[r²SCAN] Ti11MoSe16 (Pm): density of states N(E) averaged over approximately EF ± 0.4 eV = 0.593 states/eV per atom
[PBEsol] D022 VPt3, substitutional copper impurity at the platinum site (site 2 of 2), 1/24 substitution: density of states N(E) averaged over approximately EF ± 0.4 eV = 0.907 states/eV per atom, degree of spin polarisation around EF = 18.15 %, total magnetization of the cell = 3.868 μB, maximum local spin moment = 0.539 μB
[rVV10] NbMo5Pt2 (P-4m2, no. 115), substitutional palladium impurity at the platinum site, 1/8 substitution: density of states N(E) averaged over approximately EF ± 0.4 eV = 1.064 states/eV per atom
[vdW-DF3-opt1] Ti4SbN2S (P-6m2): density of states N(E) averaged over approximately EF ± 0.4 eV = 0.495 states/eV per atom